When an O atom (bonded to 2 In and 1 Ga; 2.53 Å from the defect) at interstitial H (charge -1; as a hydroxyl; nearest metals Ga at 2.3 Å, Ga at 2.5 Å, In at 2.7 Å, In at 2.9 Å and Ga at 2.9 Å) in amorphous InGaZnO4 (cooled at 3 K/ps) is calculated with DFT-r2SCAN (remark: not checked against measurements; a learned potential made the glass; it may ionize in a larger cell; metals trap two of the electrons, and in HSE06 such forms are almost never as stable as charge +1; includes a lasting rearrangement of the glass; without the cell's charged background, about 0.2 eV higher per unit of positive charge; with the core hole its sign may differ), the initial-state chemical shift of the O 1s binding energy from its mean in the defect-free film is -0.18 eV and the change in the atom's initial-state O 1s binding energy on introducing the defect is -0.08 eV.